Simulation summary

* aluminum nitride (AlN), Ni substituting for Al, charge +1, spin 1, about C3v symmetry, nucleus: Ni with 4 N at 1.89 to 1.93 Å, part of the defect and with the most spin: r2SCAN on HSE06 geometries (remark: transition-metal guests' couplings missed their lab check; may be spin-contaminated; the orbital term is left out, and may be large) axial ⁶¹Ni hyperfine coupling b (A∥ = a + 2b) 29.4 MHz
* bare Pt(111), ordered monolayer of the carboxylic acid C9H18O2 (R-COOH → RCOO* + ½ H2, R = octyl), 4.28 molecules per nm², 2 per cell: rev-vdW-DF2 (remark: this kind of calculation missed its lab check) monolayer thickness (from the uncoated surface's top atom to the molecules', not counting H) 10.9 Å
* SiO$_{2}$(101) (α-cristobalite, single SiOH: 4.9 nm⁻²), Si atom (in Cl2Si; bonded to 2 Cl, and to 2 O of the surface) of the adsorbed product of the step O-H* + O-SiCl3* → (O)2SiCl2* + HCl (earlier: SiCl4 binds at O-H and loses Cl as HCl), surface concentration Γ = 0.61 nm⁻²: PBEsol ΔSCF on r2SCAN+rVV10 geometries (remark: not checked against measurements; the product may have lower forms) core-level Si 2p3/2 binding-energy shift (relative to Si bonded to 4 Cl in gaseous SiCl4) -0.59 eV
* IrCl(CO)$_{3}$ on C$_{2}$H$_{5}$-precovered Ir(111) (3.9 C$_{2}$H$_{5}$/nm²), surface cell area 1.03 nm²: rev-vdW-DF2 (remark: the layer rearranges into a higher form than its reference, and a lower one may exist; an adsorbed state may be short-lived; it may split as it lands) shortest bond from adsorbate Ir to surface Ir 2.66 Å, shortest bond from adsorbate C to surface Ir 2.00 Å, shortest bond from adsorbate Cl to surface Ir 2.42 Å, longest Ir-C bond length within the adsorbate 2.04 Å, longest C-O bond length within the adsorbate 1.19 Å, Ir-Cl bond length within the adsorbate 2.66 Å
* polar orthorhombic (Pca21) HfO2 with La on 12.5% of the cation sites and compensating vacancies on 3.12% of the O sites, with the dopants filling adjacent cation planes in turn, normal to the polar phase's c axis, stress-free, Hf28La4O62 cell, single domain, axis 1 the long one and 3 along the polarization as counted from fluorite: r2SCAN+rVV10 (remark: not checked against measurements; the polar phase is strongly distorted) elastic constant C11 369 GPa, elastic constant C22 396 GPa, elastic constant C33 357 GPa, elastic constant C23 132 GPa, elastic constant C13 118 GPa, elastic constant C12 147 GPa
* m-hafnia, Si–Lu defect pair (Si$_\text{Hf}$–Lu$_\text{Hf}$), charge 0, spin 1/2, about C1 symmetry, nucleus: Lu with 7 O at 2.13 to 2.85 Å, part of the defect, 4.64 Å from the atom with the most spin: DD-PBE0 on HSE06 geometries (remark: a lower, rearranged state exists) net spin on the atom (in its Voronoi cell) 0.003 electrons
* bare Mo(110), band of the bend of SiH bonded to three Mo (the lower in wavenumber of 2 such; one mode per cell) at the reacting site before the step Cl* + SiH3* → SiH3Cl (earlier: SiH3Cl dissociates at its bond to Cl), 1.1 nm² cell: rev-vdW-DF2 (remark: not checked against measurements) infrared intensity (per cell, field normal to the surface) 2.9 km/mol
* amorphous In-Ga-Zn oxide (In:Ga:Zn = 2:1:3), O atom (bonded to 3 In and 1 Zn; 3.45 Å from the defect) at interstitial H (charge +1; as a hydroxyl; nearest metals In at 2.7 Å, In at 2.8 Å, Zn at 2.8 Å, Zn at 2.8 Å and Ga at 3.1 Å): LAK on r2SCAN geometries (remark: such values missed their lab check; a learned potential made the glass; includes a lasting rearrangement of the glass) quadrupole coupling C_Q of ¹⁷O -0.35 MHz